Mn3Fe3Ga2 (C2/m), +0.8% biaxial strain in the (010) plane
functional: optB86b-vdW
electronic DOS in a window of about ±0.2 eV centered on the Fermi energy: 0.931 states/eV per atom
spin polarization near E<sub>F</sub>: 1.74 %
max. atomic spin moment m<sub>s</sub>: 1.903 μ_B

γ-PtBi<sub>2</sub>, (0001)-plane biaxial strain: -1.5%
functional: LDA
electronic DOS in a window of about ±0.2 eV centered on the Fermi energy: 0.354 states/eV per atom
direction-averaged in-plane stress σ<sub>ip</sub> (positive for tension): -1.881 GPa